Ta₂NbC₃ [I4/mmm], shear strain of +4.5% between the [100] and [001] directions; GGA-PBEsol; theoretical energy gap 0.00 eV
Ba₂ScTaO₆ [P4/mmm]; r²SCAN (remark: doubtful); hole effective mass (harmonic mean over directions) 1.658 m0